{"formula": "180° domain wall on (010) in polar orthorhombic (Pca21) Hf0.250Zr0.750O2", "case": "tetragonal distortion pattern reversed across the wall, polar layers aligned, Pbca-like at the wall, single random configuration of 168 sites", "xc": "LDA on r2SCAN+rVV10 geometries", "remark": "not checked against measurements", "wall energy [mJ/m²]": -30, "mean domain-wall migration barrier for a flat wall moving one step, oxygen staying in its cation tetrahedron [mJ/m²]": 520}
{"formula": "180° domain wall on (010) in polar orthorhombic (Pca21) Hf0.833La0.083Ta0.083O2", "case": "tetragonal component conserved, polar layers matched across the boundary, one sample of random alloy disorder on 216 sites", "xc": "HSE06 on r2SCAN+rVV10 geometries", "remark": "not checked against measurements", "wall energy [mJ/m²]": 250, "mean domain-wall migration barrier for a flat wall moving one step, oxygen staying in its cation tetrahedron [mJ/m²]": 71}